Simulation summary

Compound, Symmetry, System, Functional, Birefringent walk-off at the best phase-matching orientation for a 2090 nm pump [degrees], Optical anisotropy Δn (2090 nm), Shortest wavelength generated by phase-matched frequency doubling [nm]
ScAlCO, "P63mc, no. 186", wavelength: 2090, "crystal optics for second-harmonic generation (r²SCAN's bands, shifted to HSE06's gap)", 6.3, 0.350, 598
HgBeS2, I-42d, wavelength: 2090, "crystal optics for second-harmonic generation (r²SCAN+rVV10's bands, shifted to HSE06's gap)", 3.3, 0.137, 564